Compound, Space group, Method, Remark, Energy of mixing from Mg2Pt5P2 and Mg2Pt5As2 in the P4/mmm structure [meV/atom]
Mg2Pt5AsP, P4mm, MS-B86bl, doubtful: the cell and its end members may not have kept one structure, 4.538